First-principles data

Ca2LaIr(110) slab in Pnma, thickness t = 8.9 Å / SCAN+rVV10 / work function Φ 2.87 eV
La2Zn3Al6(10-10) slab in P-62m, thickness t = 20.1 Å / mBEEF / work function Φ 3.77 eV
ThPtIn(10-10) slab in P-62m, thickness t = 19.5 Å / PBEsol / work function Φ 3.27 eV
Sc3Ru2Pt, (101)-oriented slab, ~12 Å thick ({310} of the parent cubic lattice), outermost Ru replaced by Rh / HSE06 / work function Φ 3.25 eV
MnPd4Cu4, (110)-oriented slab, ≈11-Å-thick layer with the outermost Cu substituted by Zn, indices in the ordered crystal's lattice basis / r2SCAN / work function Φ 4.64 eV
IrCo2(001) slab in C2/m, thickness t = 5.8 Å / PBEsol+SOC / work function Φ 5.36 eV
YMn2Si2(100) slab in I4/mmm, thickness t = 7.7 Å / vdW-DF-C09 / work function Φ 3.99 eV
ZrB2, (10-11)-oriented slab, ~13 Å thick, outermost Zr replaced by Ta / v2-sregTM / work function Φ 4.58 eV
LaFeSi3(100) slab in I4mm, thickness t = 4.1 Å / r2SCAN+rVV10 / work function Φ 3.74 eV
In8Sn3 in C2/m, (110) surface, 13.0 Å film / PBEsol / work function Φ 3.98 eV
TiMoSi(001) slab in Pnma, thickness t = 8.0 Å / r2SCAN / work function Φ 4.50 eV
ScCoCuIn(110) slab in F-43m, thickness t = 6.6 Å / r2SCAN (remark: doubtful) / work function Φ 4.04 eV
Mn2ZnC(11-20) slab in R-3m, thickness t = 5.6 Å / PBEsol / work function Φ 4.08 eV
Nb6WMo5 in Immm, (001) surface, 6.8 Å film / PBEsol / work function Φ 4.64 eV
TaNi2Al3(110) slab in P4/mmm, thickness t = 6.1 Å / PBEsol / work function Φ 4.59 eV
Pt3Cu in R-3m, (11-20) surface, 8.2 Å film / optPBE-vdW / work function Φ 5.38 eV
Zr2CoNiSb2(110) slab in I-42d, thickness t = 4.3 Å / PBEsol / work function Φ 3.91 eV
Hf10Ga6C(10-11) slab in P-31m, thickness t = 8.7 Å / HISS / work function Φ 3.57 eV
MnAuAg(100) slab in I4mm, thickness t = 6.6 Å / PBEsol / work function Φ 4.28 eV
CaAlF6(001) slab in Fm-3m, thickness t = 8.1 Å / PBEsol / work function Φ 9.48 eV
Nb8Ni(100) slab in I4/mmm, thickness t = 4.8 Å / r2SCAN+rVV10 / work function Φ 3.82 eV
HfNiGe(010) slab in Pnma, thickness t = 3.8 Å / r2SCAN+rVV10 / work function Φ 4.44 eV
Ti3Cu2Al4(001) slab in C2/m, thickness t = 6.8 Å / PBEsol / work function Φ 4.30 eV
Hf2RuPdBi2(010) slab in I-42d, thickness t = 6.8 Å / r2SCAN / work function Φ 4.00 eV
ScRuCoP2 in I-4m2, (100) surface, 5.7 Å film / HSE06 / work function Φ 4.47 eV
YCu2As2(11-20) slab in P-3m1, thickness t = 8.1 Å / N12 / work function Φ 4.04 eV
RhGaO4 in I41md, (110) surface, 11.2 Å film / PBEsol / work function Φ 7.15 eV
Ta2MoN3(010) slab in Pmc21, thickness t = 8.9 Å / HSE06 / work function Φ 4.84 eV
TiAu2Al, (110)-oriented slab, ~9 Å thick, outermost Al replaced by In / PBEsol / work function Φ 4.45 eV
LaNi2In(10-10) slab in R-3m, thickness t = 7.7 Å / PBEsol / work function Φ 3.09 eV
CaHf2Ir2(100) slab in I4/mmm, thickness t = 8.8 Å / HSE06 / work function Φ 3.35 eV
CuSnSb(11-20) slab in P3m1, thickness t = 10.1 Å / PBEsol / work function Φ 4.44 eV